Na4LiAu3O4 [Fmm2] by r2SCAN -> electronic permittivity by r2SCAN 3.99
KAgF2 [I41/amd] by r2SCAN -> electronic permittivity by r2SCAN 2.65
CsScH2As2O8 [P21/c] by r2SCAN -> electronic permittivity by r2SCAN 2.94
Ca2SeI2 [R-3m] by r2SCAN -> electronic permittivity by r2SCAN 4.10